We ran HSE06 ΔSCF on r²SCAN+rVV10 geometries on a Cl atom (bonded to Al of the surface) of reacted GeCl4 (split into Cl3Ge (on Al and O) and Cl (on Al)) on bare, unpassivated (0001) surface of the α polymorph of Al2O3 (adsorbate coverage of 0.73 per nm²) (remark: not checked against measurements; other products may be lower) and found that its core-level Cl 2p3/2 binding-energy shift (relative to Cl bonded to Ge in gaseous GeCl4) is -3.71 eV.
When a Ga atom (bonded to 4 O; 3.42 Å from the defect) at an O vacancy (charge 0; the missing O was bonded to 3 Ga; nearest metals Ga at 1.4 Å, Ga at 1.6 Å, Ga at 2.1 Å, Ga at 2.8 Å and Ga at 3.4 Å) in amorphous oxide with a metal composition of In:Ga:Zn = 1:4:1 is calculated with r2SCAN (remark: such values missed their lab check; a learned potential made the glass), the quadrupole coupling C_Q of ⁷¹Ga is -13.7 MHz and the field-gradient asymmetry η is 0.44.
When an O atom (bonded to 2 Ga and 1 Zn; 2.95 Å from the defect) at an O vacancy (charge +2; the missing O was bonded to 1 In, 2 Ga and 1 Zn; nearest metals Ga at 2.1 Å, Ga at 2.2 Å, In at 2.5 Å, Zn at 2.8 Å and Ga at 3.7 Å) in a-InGaZnO4 at a low density of 5.53 g/cm³ is calculated with r2SCAN (remark: not checked against measurements; a learned potential made the glass; without the cell's charged background, about 0.2 eV higher per unit of positive charge; with the core hole its sign may differ), the initial-state O 1s binding-energy shift (relative to its element's mean in the defect-free film) is 0.44 eV and the initial-state O 1s binding-energy shift (relative to the same atom without the defect) is 0.15 eV.
We ran r²SCAN+rVV10 on a (110) slab in vacuum with 10 cation layers cleaved from bulk rock-salt MgO (space group Fm-3m) (2×2 supercell, 5 HF adsorbed on each surface per 50 Å² cell) (remark: not checked against measurements) and found that its change from the bulk in the spacing between cation layers 1 and 2 (counted from the surface, mean of both faces) is 9.0 %, its change from the bulk in the spacing between cation layers 2 and 3 (counted from the surface, mean of both faces) is -3.0 %, its change from the bulk in the spacing between cation layers 3 and 4 (counted from the surface, mean of both faces) is 1.4 %, its change from the bulk in the spacing between cation layers 4 and 5 (counted from the surface, mean of both faces) is -0.7 % and its change from the bulk in the spacing between cation layers 5 and 6 (counted from the surface, mean of both faces) is 0.6 %.
When the reaction between adsorbed cyclo[C(C(CH2)(CH3))CH(O)CHC(CH2)CHCH] and adsorbed O that yields adsorbed cyclo[C(C(CH2)2)CH(O)CHC(CH2)CHCH] and OH on Ru(0001) is calculated with RPBE//rev-vdW-DF2 (remark: not checked against measurements), the reaction energy (each species adsorbed separately) is 0.11 eV.
We ran scalar-relativistic r²SCAN on a pair of neutral H and He atoms in vacuum (most stable electronic state found, plus sign indicates excess positive charge on the He side) and found that its dipole moment (0.05 Å apart) is -0.01 D, its dipole moment (0.07 Å apart) is 0.01 D, its dipole moment (0.1 Å apart) is 0.04 D, its dipole moment (0.125 Å apart) is 0.08 D, its dipole moment (0.15 Å apart) is 0.14 D and its dipole moment (0.2 Å apart) is 0.34 D.
We ran r²SCAN+rVV10 on SiH3(NiPr2) adsorbed on hydroxylated hexagonal La2O3(0001), with 10.0 OH per nm² (coverage 0.83 per nm², intact) (remark: one of several forms of this termination; the surface is metastable, as it has a lower form) and found that its deformation energy of the surface is 0.54 eV, its deformation energy of the adsorbate is 1.33 eV, its interaction energy of the deformed adsorbate and surface is -2.88 eV and its nonlocal dispersion term of the adsorption energy is -0.59 eV.
When a bilayer of PtSSe (S-Pt-Se from the bottom) on H-MoTe2 in AbA BaC stacking (registry given bottom first, anions in caps, strained to a shared lattice constant a) is calculated with rev-vdW-DF2 (remark: not checked against measurements), the electrostatic potential step (vacuum above minus below) is 331.2 mV, the interlayer shear mode of rigid layers is 15.8 cm-1 and the interlayer breathing mode of rigid layers is 28.3 cm-1.
We ran PBEsol on polar o-HfO2 with 3.12% of the cations replaced by Ca and 1.56% of the O sites left vacant as compensation ((111) layer under equibiaxial strain of -2%, one Hf31CaO63 special quasi-random cell, domain-wall-free switching with interchange of spacer and polar sublayers) (remark: not checked against measurements) and found that its switching barrier is 59.1 meV per formula unit, its energy of the reversed state relative to the start, with the dopants left in place is 28.1 meV per formula unit and its spontaneous polarization (half the charge switched along c) is 52.9 μC/cm².
When a shorted capacitor of wurtzite Al0.67Sc0.33N (0001) on Ti-ended TiN(111) and under Al(111) (8 cation planes thick, ordered alloy with zigzag chains of the rarer cation, rock-salt TiN and fcc Al strained to fit the film, abrupt single-domain model, at the bottom electrode) is calculated with r²SCAN+rVV10 (remark: this method missed its lab check; the bottom electrode is strained by up to 5.6%; an electrode reconstructed; includes any change in the interface's bonding), the change in the electron barrier on polarization switching (pointing away from the electrode minus toward it) is -1.20 eV, the change in the electron barrier on polarization switching (pointing away from the electrode minus toward it, scaled to a thick film) is -1.15 eV and the effective screening length is -0.048 Å.
When gaseous SiHF3 (name: trifluorosilane) is calculated with ωB97M-V//ωB97X-D3(BJ) (remark: the ion is at best metastable), the Si 3p share of the extra electron's orbital in the relaxed anion is 45 %, the Si 3s share of the extra electron's orbital in the relaxed anion is 24 %, the F 2p share of the extra electron's orbital in the relaxed anion is 19 %, the share of the extra electron's orbital in the relaxed anion that lies outside the free atoms' occupied shells is 8 % and the root-mean-square radius of the extra electron's orbital in the relaxed anion is 1.8 Å.
When an isolated pair of neutral S and V atoms (lowest electronic state found, positive if the V end is positive) is calculated with scalar-relativistic r²SCAN, the dipole moment (0.5 Å apart) is 3.96 D, the dipole moment (0.6 Å apart) is 2.17 D, the dipole moment (0.7 Å apart) is 1.30 D, the dipole moment (0.8 Å apart) is 1.60 D, the dipole moment (0.9 Å apart) is 2.31 D and the dipole moment (1 Å apart) is 2.10 D.